Simulation summary

Compound; Space group; Method; Result
H2 Se1 Sr2; I4/mmm; DFT (PBEsol); "frequency of the lowest Γ-point optical mode (negative values denote imaginary frequencies) 99.63 cm^-1; mean high-frequency relative permittivity 5.235; isotropically averaged refractive index n(λ → ∞) 2.288; birefringence Δn (n_e − n_o) 0.020"
In1 Mg7; Fm-3m; SOGGA; frequency of the lowest Γ-point optical mode (negative values denote imaginary frequencies) 90.26 cm^-1